- Ba2IrPtSi2 (Cmc21, No. 36): r2SCAN ΔHf -0.94 eV per atom
- PdMo13S26 (R3): HSE06+D3 ΔHf -0.91 eV per atom